With ωB97X-D3(BJ), we obtain for the transition state of the gas-phase ligand exchange SiH2I2 + Si(CH3)3(N(CH3)2) → SiHI2N(CH3)2 + SiH(CH3)3 (singlet path) a magnitude of the imaginary wavenumber of 170 cm⁻¹, a r(Si–Si) for the extra bond between the two reactant fragments of 2.80 angstrom, a Mayer bond order of the additional Si–Si bond between the two reactants of 0.19 and a Hirshfeld charge of the first reactant fragment of -0.16 e.
With HSE06 on r2SCAN geometries, we obtain for the recoil ejection of Hf from the surface of rearranged form of bare monoclinic HfO2(001), then modified (added HCl: 0.9 per nm²) (kick along the outward normal to the Hf atom, which has 5 Hf-O and 1 Hf-Cl bonds to the surface and lies 1.97 Å below the highest atom, 1.06 nm² cell at 0 K) (remark: not checked against measurements) an energy cost of removing a neutral hafnium atom with all atomic positions fixed of 24.31 eV.